Simulation summary

## amorphous AlErO3 on a MoTe2 monolayer substrate
dielectric-dependent PBE0 results
remark: a learned potential made the glass; this method failed its lab check; 4f levels left out
computed insulator gap: 6.383 eV

## amorphous Zr0.3Ti0.7O2 on a 4H-SiC substrate
dielectric-dependent PBE0 results
remark: a learned potential made the glass
computed insulator gap: 4.611 eV

## amorphous Si0.9Ba0.1O1.9 on a 4H-SiC substrate
dielectric-dependent PBE0 results
remark: a learned potential made the glass
computed insulator gap: 8.278 eV

## amorphous Lu2O3 on monolayer WSe2
dielectric-dependent PBE0 results
remark: a learned potential made the glass; this method failed its lab check
computed insulator gap: 5.494 eV

## amorphous Ta0.6Zr0.4O2.3 on GaN
dielectric-dependent PBE0 results
remark: a learned potential made the glass
computed insulator gap: 5.486 eV

## amorphous Ga0.6Ti0.4O1.7 on a WSe2 monolayer substrate
dielectric-dependent PBE0 results
remark: a learned potential made the glass; this method failed its lab check
computed insulator gap: 5.566 eV

## amorphous Zr0.6Pr0.4O1.8 on a WSe2 monolayer substrate
dielectric-dependent PBE0 results
remark: a learned potential made the glass; this method failed its lab check; 4f levels left out
computed insulator gap: 5.617 eV

## amorphous B2Si2O7 on a GaN substrate
dielectric-dependent PBE0 results
remark: a learned potential made the glass
computed insulator gap: 10.426 eV

## amorphous Al2Ca2O5 on a Si substrate
dielectric-dependent PBE0 results
remark: a learned potential made the glass; this method failed its lab check
computed insulator gap: 6.349 eV

## amorphous Y0.8Al0.2O1.5 on 4H-SiC
dielectric-dependent PBE0 results
remark: a learned potential made the glass
computed insulator gap: 6.093 eV

## amorphous La0.5Sm0.5O1.09N0.27 on a Si substrate
dielectric-dependent PBE0 results
remark: a learned potential made the glass; this method failed its lab check; 4f levels left out
computed insulator gap: 3.402 eV

## amorphous Ti0.3Hf0.7O2 on a Si3Ge substrate
dielectric-dependent PBE0 results
remark: a learned potential made the glass; this method failed its lab check
computed insulator gap: 5.291 eV

## amorphous Nb0.9Hf0.1O2.45 on GaN
dielectric-dependent PBE0 results
remark: a learned potential made the glass
computed insulator gap: 5.351 eV

## amorphous Sc0.6Sn0.4O1.7 on a GaAs substrate
dielectric-dependent PBE0 results
remark: a learned potential made the glass; this method failed its lab check
computed insulator gap: 4.645 eV

## amorphous Al1O0.6N0.6 on GaN
dielectric-dependent PBE0 results
remark: a learned potential made the glass
computed insulator gap: 4.698 eV

## amorphous Zr0.6Ga0.4O1.1N0.47 on 4H-SiC
dielectric-dependent PBE0 results
remark: a learned potential made the glass
computed insulator gap: 4.064 eV

## amorphous La0.7Nb0.3O1.8 on a GaN substrate
dielectric-dependent PBE0 results
remark: a learned potential made the glass
computed insulator gap: 5.379 eV

## amorphous In2O3 on InP
dielectric-dependent PBE0 results
remark: a learned potential made the glass; this method failed its lab check
computed insulator gap: 2.353 eV

## amorphous Al2Ca2O5 on 4H-SiC
dielectric-dependent PBE0 results
remark: a learned potential made the glass
computed insulator gap: 6.349 eV

## amorphous Al0.5In0.5O1.09N0.27 on a GaN substrate
dielectric-dependent PBE0 results
remark: a learned potential made the glass
computed insulator gap: 3.071 eV

## amorphous B0.7Hf0.3O1.65 on GaN
dielectric-dependent PBE0 results
remark: a learned potential made the glass
computed insulator gap: 8.390 eV

## amorphous Hf0.9Al0.1O1.19N0.51 on a GaP substrate
dielectric-dependent PBE0 results
remark: a learned potential made the glass; this method failed its lab check
computed insulator gap: 4.381 eV

## amorphous Y0.6Zr0.4O1.7 on a GaN substrate
dielectric-dependent PBE0 results
remark: a learned potential made the glass
computed insulator gap: 5.832 eV

## amorphous Ta0.6Si0.4O2.3 on a Si3Ge substrate
dielectric-dependent PBE0 results
remark: a learned potential made the glass; this method failed its lab check
computed insulator gap: 6.380 eV